{"compound": "α-cristobalite SiO₂(101) at a coverage of 4.9 NH₂ nm⁻²", "system": "band of the C-C stretch of CH3 bonded to C (mixed with the N-C stretch of CH2 bonded to C and N; the lower in wavenumber of 2 such; 2 modes per cell) at the reacting site after the step N-H* + Hf(NEtMe)4 → N-Hf(NEtMe)3* + HNEtMe, 1.6 nm² cell", "method": "DFT (PBEsol)", "remark": "one of several forms of this termination; the product may have lower forms", "average length of the bonds undergoing the stretching vibration [angstrom]": 1.526}
{"compound": "monoclinic hafnium oxide", "space_group": "P2₁/c", "system": "La on the Hf site neighboring Nb on the Hf site, charge +2, spin 1, about C1 symmetry, nucleus: Nb with 7 O at 1.87 to 2.27 Å, part of the defect, 7.77 Å from the atom with the most spin", "method": "DD-PBE0 on HSE06 geometries", "remark": "transition-metal guests' couplings missed their lab check", "A_iso(⁹³Nb) [MHz]": -0.08, "axial part (A∥ − A_iso)/2 of the niobium-93 hyperfine tensor [MHz]": 0.10}